1. amorphous InGaZnO4 (cooled at 3 K/ps), Zn atom (bonded to 4 O at 1.94 to 2.09 Å), defect-free, quenched sample 4: LAK on r²SCAN geometries (remark: such values missed their lab check; a learned potential made the glass) C_Q(⁶⁷Zn) 31.6 MHz
2. amorphous In-Ga-Zn oxide (In:Ga:Zn = 3:1:2), Zn atom (bonded to 4 O; 3.16 Å from the defect) at interstitial H (charge +1; as a hydroxyl; nearest metals Zn at 2.4 Å, In at 2.5 Å, Ga at 2.6 Å, Ga at 2.9 Å and In at 2.9 Å): HSE06 on r²SCAN geometries (remark: such values missed their lab check; a learned potential made the glass; includes a lasting rearrangement of the glass) C_Q(⁶⁷Zn) -21.1 MHz